DFT results

According to ωB97X-D3(BJ), the activated complex through which B(CH₂CH₃)₂(CH₃) and Zn(C₂H₅)₂ exchange ligands in the gas phase to form B(CH₂CH₃)₃ and Zn(C₂H₅)(CH₃) (step 2 of 2 on the singlet surface) has a magnitude of the imaginary vibrational frequency of 199 cm-1, a r_B–Zn (extra reactant–reactant bond) of 2.27 Å, a Mayer bond order (MBO) of the additional B–Zn bond linking the reactants of 0.14 and a q_Hirshfeld (first reactant fragment) of -0.20 e.
At the ωB97X-D3(BJ) level, the transition state of the gas-phase oxidative addition TaHCp2 + H2O → TaH2Cp2(OH) (on the singlet potential energy surface) shows a magnitude of the imaginary vibrational frequency of 1371 cm-1 and a q_Hirshfeld (first reactant fragment) of 0.13 e.
At the ωB97X-V level, the transition state of the gas-phase ligand exchange Ru(C2H5)Cp(CO)2 + Al(CH3)3 → Ru(C2H5)(CH3)(CO)2 + Al(CH3)2Cp (step 1 of 2 on the singlet surface) shows a magnitude of the imaginary vibrational frequency of 121 cm-1 and a q_Hirshfeld (first reactant fragment) of 0.19 e.
According to ωB97X-D3(BJ), the transition state of the gas-phase protolysis SiHI(CH3)2 + HI → SiHI2CH3 + CH4 (singlet path) has a magnitude of the imaginary vibrational frequency of 252 cm-1, a r_Si–H (extra reactant–reactant bond) of 1.80 Å, a Mayer bond order (MBO) of the additional Si–H bond linking the reactants of 0.20 and a q_Hirshfeld (first reactant fragment) of 0.29 e.
At the ωB97X-D3(BJ) level, the TS of the protolysis Si(CH₃)₂(OCH₃)₂(g) + CH₃OH(g) → Si(CH₃)(OCH₃)₃(g) + CH₄(g) (on the singlet potential energy surface) shows a magnitude of the imaginary vibrational frequency of 1040 cm-1, a r_Si–H (extra reactant–reactant bond) of 1.90 Å, a Mayer bond order (MBO) of the additional Si–H bond linking the reactants of 0.12 and a q_Hirshfeld (first reactant fragment) of -0.13 e.
At the ωB97X-D3(BJ) level, the transition state of the gas-phase oxidative addition Pt(CH2CHCH2)2 + N2H4 → Pt(CH2CHCH2)2(NH2)2 (singlet path) (remark: spin-contaminated) shows a magnitude of the imaginary vibrational frequency of 729 cm-1, a q_Hirshfeld (first reactant fragment) of 0.00 e and a first-reactant net spin population, absolute value of 0.34.
According to ωB97X-D3(BJ), the transition state of the gas-phase abstraction reaction between YCl₃ and CH₃ to give YCl₂ and CH₃Cl (via the spin-doublet route) has a magnitude of the imaginary vibrational frequency of 630 cm-1, a r_Y–C (extra reactant–reactant bond) of 3.84 Å, a Mayer bond order (MBO) of the additional Y–C bond linking the reactants of 0.18, a q_Hirshfeld (first reactant fragment) of -0.11 e and a total spin population on the atoms of the first reactant of 0.76.
According to ωB97X-D3(BJ), the transition state of the ligand-exchange reaction PtF₆ + SiH₃N(CH₃)₂ → Pt(N(CH₃)₂)F₅ + SiH₃F in the gas phase (triplet pathway, step 2 of 2) has a magnitude of the imaginary vibrational frequency of 310 cm-1, a r_F–N (extra reactant–reactant bond) of 2.15 Å, a Mayer bond order (MBO) of the additional F–N bond linking the reactants of 0.12, a r_F–Si (extra reactant–reactant bond) of 2.35 Å, a Mayer bond order (MBO) of the additional F–Si bond linking the reactants of 0.19 and a q_Hirshfeld (first reactant fragment) of -0.68 e.